Simulation summary

Formula	Space group	System	Method	Remark	Result
Ti2NbCo3	Imma	-	DFT-r2SCAN	-	lattice constant a 4.068 Å; b-axis lattice constant 6.570 Å; lattice constant c 11.75 Å
PdNiCu4	-	thin (110)-oriented layer, about 9 Å thick, with Zn for the outermost Cu	DFT-r2SCAN	-	vacuum work function 4.61 eV
UPtGa5	P4/mmm	-	MS-B86bl	not the ground state	D(E) averaged from about 0.4 eV below to about 0.4 eV above EF 0.923 states/eV per atom
HgZn4S3Se2	Imm2	(010) surface, 7.9 Å film	DFT-r2SCAN	-	EA 4.07 eV
Fe2Co2Al7	C2/m	(010) surface, 11.1 Å film	HSE03	-	vacuum work function 3.98 eV
Cu6Zn6In	C2/m	neutral Zn vacancy (site 3 of 3), 26-atom cell	DFT-HSE06	-	D(E) averaged from about 0.4 eV below to about 0.4 eV above EF 0.222 states/eV per atom
TiSiNbGe3	C2	(100) surface, 8.6 Å film	rVV10	-	vacuum work function 4.48 eV
Be8Se5O3	Cm	-	DFT-PBEsol	-	hole effective mass (harmonic mean over directions) 0.515 m_e; highest phonon frequency at q = 0 for the cell used in the calculation 742.0 cm^-1; median optical transition energy 6.780 eV
Cs2P2MnSe6	P2_1/c	As_Se defect (site 2 of 3), 4.17% As	DFT-r2SCAN	-	total spin moment per cell 19 Bohr magnetons; largest atomic spin magnetic moment 4.545 Bohr magnetons
Cd2OS	Cmc2_1	(110) surface, 10.5 Å film	DFT-PBEsol	doubtful: the cells may differ in a second way, such as a distortion that only some of them made, so their differences needn't come from the stated change	calculated band gap Eg 0.69 eV
hexagonal Ni3Sn	-	Bi_Sn defect, 1 in 6	optB88-vdW	doubtful: the average over energy may be far from the value at the Fermi level itself, and can even change the other way	D(E) averaged from about 0.4 eV below to about 0.4 eV above EF 0.811 states/eV per atom
Al2In4N4SbP	Cm	-	DFT-PBEsol	-	mean atomic volume 17.5 Å^3/atom
ScNb2O6	P2_1/c	(010) surface, 4.8 Å film	DFT-r2SCAN	-	average nearest-neighbour interatomic distance 1.886 Å; distance between the top and bottom atomic planes of the slab 4.535 Å; separation of the closest pair of atoms 1.819 Å
Hf2Pt2GaBi	I-42d	-	DFT-HSE06	-	calculated direct gap Eg,dir 1.122 eV
cubic BaSi2	-	In_Si defect, 1 in 16	MACE-MPA-0+D3(BJ) (machine-learned potential)	-	substitution energy E_sub 0.32 eV
Ni6AgBi	P4/mmm	-	DFT-HSE06	-	D(E) averaged from about 0.4 eV below to about 0.4 eV above EF 0.365 states/eV per atom; spin polarization around the Fermi energy -36.28 %; largest atomic spin magnetic moment 0.698 Bohr magnetons
HfZr3Pd4Ge4	Pm	-	DFT-r2SCAN	-	crystallographic density Dx 9.487 g/cm³; average nearest-neighbour interatomic distance 2.617 Å; lattice constant a 6.696 Å; b-axis lattice constant 3.953 Å; lattice constant c 7.726 Å; angle β between the conventional lattice vectors a and c 90.03 deg
Ba2InTe4	P2_1/m	-	DFT-r2SCAN	-	average Te nearest-neighbor distance 2.792 Å
Pt3Zn2	R-3m	(10-11) surface, 9.7 Å film	DFT-r2SCAN	-	average nearest-neighbour interatomic distance 2.536 Å; distance between the top and bottom atomic planes of the slab 9.228 Å; separation of the closest pair of atoms 2.495 Å
CaLaAgSe3	P2_1/m	Vac_Ca[0] defect, 24-atom cell, from the pure elements	DFT-HSE06	doubtful: it includes the strain energy of another functional's geometry	E_f 6.28 eV
Ti5CuSb2	C2/c	Fe_Cu defect, 1 in 4	DFT-r2SCAN	-	lattice constant a 11.62 Å; b-axis lattice constant 10.40 Å; lattice constant c 5.121 Å; average bond length at the dopant site (10 nearest neighbors) 2.593 Å; volumetric strain based on volume per atom -0.062 %
Sr3CaF8	I4/mmm	Na_Ca defect, 1 in 4	SevenNet-0 (machine-learned potential)	-	substitution energy E_sub 5.18 eV
MoW3Pt8	Immm	-	PET-OMat-S (machine-learned potential)	-	mean atomic volume 15.6 Å^3/atom
Sr2Zn3Al4Si	P-4m2	Zn_i[0] defect, 30-atom cell	DFT-PBEsol	-	D(E) averaged from about 0.4 eV below to about 0.4 eV above EF 0.313 states/eV per atom
Zn4Sn3SiP8	C2	-	DFT-r2SCAN	-	formation energy from the elements -0.29 eV atom⁻¹
YBr3	R-3	atomically thin sheet, 1 layer	rVV10	-	valence band maximum below the vacuum level 7.56 eV
GaAl7N8	Amm2	Ga_Al[0] defect (site 5 of 5), 64-atom cell	DFT (LDA)	-	calculated largest energy gap near the Fermi level 2.921 eV; calculated E_LUMO − E_HOMO 2.921 eV
alpha-AgGaO2	R-3m	Pb substituting for Ga, 1 in 13	DFT-PBEsol	-	substitution energy E_sub 3.88 eV
K2N2Cl	C2/m	(010) surface, 6.3 Å film	DFT-PBEsol	-	D(E) averaged from about 0.2 eV below to about 0.2 eV above EF 0.482 states/eV per atom
V6WGe	Pm-3	Ge_V[0] defect, 32-atom cell	DFT-PBEsol	-	D(E) averaged from about 0.4 eV below to about 0.4 eV above EF 0.938 states/eV per atom
CsNO2	P3121	Ra substituting for Cs, 1 in 9	DFT-PBEsol	-	total spin moment per cell 1 Bohr magnetons; largest atomic spin magnetic moment 0.054 Bohr magnetons
MoPt5Cu4	P4/mmm	-	PET-OMAD-S (machine-learned potential)	-	elastic modulus C44 102.5 GPa; polycrystalline Poisson's ratio ν (Hill average) 0.337; longitudinal sound velocity vl (polycrystalline) 4.401 km/s; shear sound speed (polycrystalline) 2.185 km/s; Debye temperature from elastic constants 306.2 K